Calculated properties

1. perovskite YbFeO3: r²SCAN+U electron mass (along a) 42 m_e
2. orthorhombic Ta7Mo [Cmmm, #65]: DFT (r2SCAN) interband ε2 (0.5 eV) 81, interband ε2 (0.75 eV) 28, interband ε2 (1 eV) 15, interband ε2 (1.25 eV) 11, interband ε2 (1.5 eV) 10, interband ε2 (2 eV) 12